AgIn3Sb2Te2 (P-4m2), (001) surface, ending in half a plane of Ag over Te by r²SCAN+rVV10 => γ_surf 0.29 J/m^2
triclinic As2CdGeK(010) surface (#2), Cd termination above 2 As by r²SCAN+rVV10 => γ_surf 0.44 J/m^2
Co2NbGa (Fm-3m), (110) surface, ending in Co2NbGa over Co2NbGa by r2SCAN => γ_surf 2.48 J/m^2
monoclinic AsLa3O3(100) surface (#12), O termination above La by r2SCAN => γ_surf 0.64 J/m^2
SrBr2 (Pnma), (101) surface, ending in half a plane of Br over Sr by r²SCAN+rVV10 => γ_surf 0.25 J/m^2
Ca3In2P4 (Pnnm), (010) surface, ending in Ca over P by r2SCAN => γ_surf 0.84 J/m^2
tetragonal Bi2ClO4Tm(001) surface (#123), half a layer of Cl termination above Bi by r2SCAN => γ_surf 0.39 J/m^2
orthorhombic CuMg4Y(010) surface (#65), 2 Mg termination above 3 Mg by r2SCAN => γ_surf 0.91 J/m^2
rhombohedral B2CaMnO6(01-12) surface (#148), half a layer of O termination above B, O, half a layer of O and CaMn by r²SCAN+U => γ_surf 0.94 J/m^2
monoclinic F2OSn2(010) surface (#12), Sn termination above 2 F by r²SCAN+rVV10 => γ_surf 0.26 J/m^2
rhombohedral ordered Mg0.5Zn0.5HfRh2(0001) surface (#166), half a layer of Mg termination above Rh by r2SCAN => γ_surf 2.29 J/m^2
hexagonal Ni(10-11) surface (#194), half a layer of Ni termination above Ni and Ni by r2SCAN => γ_surf 2.31 J/m^2; vs experimental value: Ni (Fm-3m): mean surface energy 2.385 J/m² (high temperature, printed temperature unit doubtful)
Sr4Te3Se (P2/c), (121) surface, ending in Sr4Te3Se over Sr4Te3Se by r²SCAN+rVV10 => γ_surf 0.44 J/m^2
rhombohedral GdKS2(0001) surface (#166), half a layer of K termination above S by r²SCAN+rVV10 => γ_surf 0.67 J/m^2
monoclinic BaO3Si(110) surface (#15), half a layer of Ba termination above O, O, Ba and Si by r2SCAN => γ_surf 0.67 J/m^2
MgCu2-type BaPt2(100) surface, half a layer of Pt termination above Ba by r2SCAN => γ_surf 0.94 J/m^2
monoclinic AlCu(001) surface (#12), Cu termination above Al by r2SCAN => γ_surf 1.26 J/m^2
tetragonal BaCuFTe(100) surface (#129), BaCuFTe termination above BaCuFTe by r2SCAN => γ_surf 0.44 J/m^2
tetragonal Ga4LaPt3(100) surface (#123), half a layer of Pt2Ga2 termination above LaPtGa2 by r2SCAN => γ_surf 1.27 J/m^2
rhombohedral Sn3Te4(01-12) surface (#166), half a layer of Te termination above Sn, half a layer of Te and Sn by r²SCAN+rVV10 => γ_surf 0.46 J/m^2
SrSnGeO5 (C2/c), (110) surface, ending in O over Sr by r2SCAN => γ_surf 1.21 J/m^2
orthorhombic BaGeSe4Zn(110) surface (#40), 2 Se termination above BaZnGe by r²SCAN+rVV10 => γ_surf 0.38 J/m^2
Al2SeO6 (Pnnm), (101) surface, ending in O over AlO by r2SCAN => γ_surf 1.02 J/m^2
3R-CaGe2 (R-3m), (0001) surface, ending in half a plane of Ca over Ge by r2SCAN => γ_surf 1.12 J/m^2
cubic F6Rb2Ti(110) surface, 2 F termination above Rb2TiF2 by r2SCAN => γ_surf 0.16 J/m^2
CoPtO2 (R-3m), (10-11) surface, ending in half a plane of Co over O by r²SCAN+U => γ_surf 2.33 J/m^2
orthorhombic RhSn2(001) surface (#64), half a layer of Sn termination above Sn by r2SCAN => γ_surf 1.19 J/m^2
low-temperature phase BiMn(10-10) surface, Bi termination above 2 Mn by r2SCAN => γ_surf 0.63 J/m^2
cubic AlFeRhTi(100) surface (#216), half a layer of FeRh termination above TiAl by r2SCAN => γ_surf 3.07 J/m^2
CrIr3 (Pm-3m), (111) surface, ending in CrIr3 over CrIr3 by r2SCAN => γ_surf 2.65 J/m^2
Ag2Ga2Te3S (C2), (001) surface, ending in half a plane of Te over Ag by r²SCAN+rVV10 => γ_surf 0.55 J/m^2
hexagonal AgLa3S7Sn(11-20) surface (#173), La termination above S by r2SCAN => γ_surf 0.79 J/m^2